crystal & space group & case & functional & remark & result & expt. \\
\hline
orthorhombic CsNi12Be8CdAs4 & Pmmm & - & r2SCAN & - & bulk modulus 85 GPa & - \\
orthorhombic Ra2Bi2O7 & Imma & - & r2SCAN+rVV10 & - & bulk modulus 112 GPa & - \\
tetragonal MnSi2 & I4/mmm & - & PBEsol & - & largest atomic moment 1.02 μB; magnetisation 0.00 T; size of the spin polarisation at Fermi level 0.00 %; lead of parallel spins over the best other order -9 meV per magnetic atom & - \\
cubic Ag3Sn5P6(100) surface & I-43m & - & r2SCAN & - & surface energy 0.81 J/m2 & - \\
monoclinic AlNbO3 & Cm & - & r2SCAN & - & density 5.30 g/cm³; energy above competing phases 26 meV/atom; cohesive energy 6.63 eV/atom & - \\
hexagonal Mn3Co2As5 & P6_3/mmc & - & r2SCAN & - & largest atomic moment 3.77 μB; magnetisation 0.91 T; size of the spin polarisation at Fermi level 60 %; lead of parallel spins over the best other order 25 meV per magnetic atom & - \\
monoclinic YAlO3 & C2/c & - & r2SCAN, of the electrons alone, at long wavelengths & - & birefringence 0.034; refractive index 1.970 & YAlO3 (Pnma): size of the birefringence = 0.017 (single crystal, at 589 nm); YAlO3 (orthorhombic, Pnma): refractive index = 1.938 (single crystal, at 589 nm, birefringent) \\
monoclinic NiMnAl4O9 & Cc & - & r2SCAN+U & - & bulk modulus 241 GPa & - \\
trigonal Cu18In9Ga8SbO36 & P-3m1 & - & r2SCANh & - & energy of formation -1.35 eV/atom & - \\
rhombohedral Bi4AuTe3 & R-3m & - & r2SCAN+D4 & - & bulk modulus 33 GPa & - \\
monoclinic Cu13Ta2Nb10O36 & C2/m & - & r2SCAN & the magnetic order is undecided & largest atomic moment 0.08 μB; magnetisation 0.01 T; size of the spin polarisation at Fermi level 74 % & - \\
cubic NiRuP & F-43m & - & r2SCAN & - & net moment 0.00 μB/atom & - \\
Ba4AgSbTe2 & P4/mmm & - & r2SCAN+rVV10 & - & density 5.02 g/cm³; cohesive energy 3.85 eV/atom & - \\
orthorhombic MgFeTa4O12 & Cmmm & - & r2SCAN & - & net moment 0.00 μB/atom & - \\
cubic CoScTe & F-43m & - & r2SCAN & - & density 7.05 g/cm³; energy above competing phases 148 meV/atom; cohesive energy 4.45 eV/atom & - \\
orthorhombic AlO(OH) & Cmc2_1 & scheme: MBD-FI, parts: layers & HSE06 without dispersion (on r2SCAN+rVV10's structures) & - & exfoliation energy in HSE06 without a dispersion term 32.8 meV/Å² & - \\